When Ir4As3 in Pnma is calculated with r2SCAN, the formation enthalpy is -0.08 eV per atom.

We ran r2SCAN+rVV10 on tantalum monoarsenide in I4₁md and found that its formation enthalpy is -0.66 eV per atom.

When Ag₂CdGeTe₄ in I-4 is calculated with r2SCAN+rVV10, the formation enthalpy is -0.17 eV per atom.

We ran r2SCAN+rVV10 on CuGaP in Pmm2 and found that its formation enthalpy is -0.31 eV per atom.

When O₄SrTi₃ in C2/m is calculated with r2SCAN+U, the formation enthalpy is -2.72 eV per atom.

When BiNi3O6 in C2 is calculated with r2SCAN+U+rVV10, the formation enthalpy is -0.96 eV per atom.

When Co₂RhSb₃ in P6₃/mmc is calculated with r2SCAN+rVV10, the formation enthalpy is -0.20 eV per atom.

When Cu₂FPS₄Sn in P4/nmm is calculated with r2SCAN+rVV10, the formation enthalpy is -0.45 eV per atom.

When Li₄Se₃SnTe in Aea2 is calculated with HSEsol, the formation enthalpy is -1.01 eV per atom.

When pyrochlore La₂Mo₂O₇ is calculated with r2SCAN, the formation enthalpy is -2.86 eV per atom.

We ran r2SCAN+rVV10 on RhS₄V in C2/m and found that its formation enthalpy is -0.71 eV per atom.

When niobyl phosphate in P4₂ is calculated with r2SCAN, the formation enthalpy is -2.42 eV per atom.

When F₆FeMn in P2₁/c is calculated with r2SCAN+U, the formation enthalpy is -2.70 eV per atom.

When GeP₂Sr₅ in C2 is calculated with r2SCAN, the formation enthalpy is -1.02 eV per atom.

We ran r2SCAN+rVV10 on PtSb₂Si in Pmn2₁ and found that its formation enthalpy is -0.37 eV per atom.

When GdIn2O4 in P-3m1 is calculated with r2SCAN, the formation enthalpy is -2.38 eV per atom.

We ran r2SCAN on Ge₅Mn₃Ni₂₄ in R-3m and found that its formation enthalpy is -0.22 eV per atom.

We ran r2SCAN+rVV10 on As2Te3 in P31 and found that its formation enthalpy is 0.05 eV per atom. Experiment gives As2Te3 (C2/m) a formation enthalpy of -9 kcal/mol (298 K).

We ran r2SCAN+rVV10 on MoO₆Y₂ in P-42₁m and found that its formation enthalpy is -3.23 eV per atom.

We ran r2SCAN+rVV10 on As₂AuHgNaSr in P3m1 and found that its formation enthalpy is -0.67 eV per atom.

We ran HSE06 on Cs₄Fe₃MnO₈ in P2₁/m and found that its formation enthalpy is -1.70 eV per atom.

We ran r2SCAN+rVV10 on Bi₂SiTe₅ in R-3m and found that its formation enthalpy is -0.02 eV per atom.

We ran r2SCAN on Mn₃NbO₆ in C2/c and found that its formation enthalpy is -2.30 eV per atom.

We ran r2SCAN on HfFeP in Pnma and found that its formation enthalpy is -0.96 eV per atom.

We ran r2SCAN+U on Au₂O₅Ti₂ in P-1 (treated as non-magnetic) and found that its formation enthalpy is -2.16 eV per atom.

When In₂Ni₂O₅ in C2/c is calculated with r2SCAN+U, the formation enthalpy is -1.55 eV per atom.

We ran r2SCAN+rVV10 on C₅H₄ in I-42m and found that its formation enthalpy is -0.07 eV per atom.

When Mo₂N₄Zn₃ in P3m1 is calculated with r2SCAN, the formation enthalpy is -0.11 eV per atom.

We ran r2SCAN on Ag₂AlPd in P4mm and found that its formation enthalpy is -0.44 eV per atom.

We ran r2SCAN on CuFe₅N₄ in C2/m and found that its formation enthalpy is 0.12 eV per atom.

When Ta₃V in R-3m is calculated with r2SCAN, the formation enthalpy is 0.04 eV per atom.

When ScIn4N5 in P3m1 is calculated with r2SCAN, the formation enthalpy is -0.46 eV per atom.